thermal ALD of Mo on Mo(110) using sequential pulses of Cp2MoH2, O₃ and H₂, doses: 10 Pa for 2 s then 100 Pa for 10 s then 100 Pa for 10 s, with 5 s purges by a mean-field microkinetic model on r2SCAN+rVV10//rev-vdW-DF2 (worse than guessing on published processes) (remark: this model missed its lab check; the model has no sink for the precursor's carbon, so any that stays limits growth; saturation is unsure, as dense layers rebuild the surface; self-limited growth, with solid MoO2 favoured) => net Mo GPC at 100 °C 2.0 atoms/nm², net Mo GPC at 300 °C 1.6 atoms/nm², net Mo GPC at 400 °C 1.5 atoms/nm²